DFT results

YPt₂Ga₃ (P6/mmm)
functional: r2SCAN meta-GGA
calculated band gap: 0.00 eV